DFT results

Task: estimate the DFT-HSE06 result for Cr1 O2 Sr1 (space group No. 123).
Answer: cell volume per atom 14 Å³ per atom

Q: What does DFT-HSE06 give for Pb1 Pd7 (space group No. 225) (at 8 GPa)?
A: The cell volume per atom is 15 Å³ per atom.